According to PBE+U, orthorhombic Na₂PdMnF₇ in Imma has a largest on-site spin moment of 4.480 μ_B. At the HSE06 level, an atomically thin sheet of CrBr₃ (chromium tribromide) (in-plane strain: +1%, biaxial) shows a largest on-site spin moment of 2.994 μ_B. According to PBE, orthorhombic Ru₃NiGeSi₂ in Pnma has a largest on-site spin moment of 0.000 μ_B. According to PBEsol, orthorhombic CuSeO₄ (copper selenate) in Cmcm (-0.75% [100] uniaxial strain) has a largest on-site spin moment of 0.635 μ_B, an elastic strain energy of 0.305 meV/atom and a uniaxial stress (+ tensile, − compressive) of -1.002 GPa. In experiments on unstrained CuSeO4 (Pnma), the ordered moment is 0.9 μB (for Cu, 7.2 K). At the PBE+U level, orthorhombic Tl₂FeCrF₇ in Imma shows a largest on-site spin moment of 3.770 μ_B. At the LAK level, orthorhombic PbBiFeTiO₆ in Imm2 shows a largest on-site spin moment of 4.060 μ_B. According to PBE, a sheet of VS2 (-1.5% uniaxial strain along a shortest lattice vector) has a largest on-site spin moment of 0.922 μ_B, an elastic strain energy of 2.060 meV/atom and a uniaxial membrane stress (negative in compression) of -1.452 N/m. According to LDA, trigonal TiMo₂ReS₈ in P3m1 has a largest on-site spin moment of 0.383 μ_B. At the mBJ level, rutile-type iron(II) fluoride shows a largest on-site spin moment of 3.782 μ_B. Experiment gives it an ordered moment of 4 μB (for Fe, 23 K). According to HSE06, rhombohedral MnSnSe₃ in R3 (-2% [0001] uniaxial strain) has a largest on-site spin moment of 4.365 μ_B. At the PBE level, skutterudite EuOs₄Sb₁₂ (+1% [111] uniaxial strain) shows a largest on-site spin moment of 6.806 μ_B, an elastic strain energy of 0.778 meV/atom and a uniaxial stress (+ tensile, − compressive) of 1.016 GPa. At the PBE level, rhombohedral Bi₂FeAlO₆ in R3 (ε_biax = +2.4% in the (112̄0) plane, all other strains zero) shows a largest on-site spin moment of 3.919 μ_B, an elastic strain energy of 8.142 meV/atom and an average in-plane normal stress (+ tensile, − compressive) of 4.439 GPa. At the r2SCAN level, monoclinic MgCd₂MnS₄ in Pm shows a largest on-site spin moment of 4.241 μ_B. According to r2SCAN, triclinic Re₂O₄Cl₅ in P1 ((001) biaxial strain, ε = +0.75%) has a largest on-site spin moment of 0.783 μ_B. At the r2SCAN level, orthorhombic HgNi₂P₂O₈ in Fddd shows a largest on-site spin moment of 1.700 μ_B. At the PBEsol level, rocksalt europium telluride in Fm3̄m shows a largest on-site spin moment of 7.034 μ_B. Measurements on EuTe (Fm-3m) find an ordered moment of 6.94 μB (NaCl type, for Eu, extrapolated to 0 K). At the r2SCAN level, Rb2ZnNiCl6 in P-3m1 shows a largest on-site spin moment of 1.577 μ_B. According to PBE+U, In2Fe3AlO9 in Cmcm has a largest on-site spin moment of 4.250 μ_B. According to revPBE, rhombohedral NiHfO₃ in R3c (fixed NiTiO₃ cell) has a largest on-site spin moment of 1.414 μ_B. At the rev-vdW-DF2 level, monoclinic FeOCl (iron oxychloride) in P2/c (-0.5% [100] uniaxial strain) shows a largest on-site spin moment of 3.555 μ_B, an elastic strain energy of 0.163 meV/atom and a uniaxial stress (+ tensile, − compressive) of -0.560 GPa. At the PBE+U level, tetragonal MnO (manganese(II) oxide) in I4̄m2 ((001) biaxial strain, ε = +0.75%) shows a largest on-site spin moment of 4.428 μ_B. Measurements on unstrained MnO (Fm-3m) find an ordered moment of 5 μB (for Mn, neutron diffraction). According to HSEsol, an atomically thin sheet of CrOBr (chromium oxybromide) has a largest on-site spin moment of 2.949 μ_B. According to HSE03, rhombohedral iron(III) fluoride in R3̄c (ε_biax = +3% in the (0001) plane, all other strains zero) has a largest on-site spin moment of 4.148 μ_B. Measurements on unstrained FeF3 (rhombohedral, R-3c) find an ordered moment of 4.45 μB (for Fe, neutron diffraction). At the r2SCAN level, perovskite potassium cobalt fluoride shows a largest on-site spin moment of 2.693 μ_B. Experimentally, it has an ordered moment of 3.3 μB (perovskite, for Co).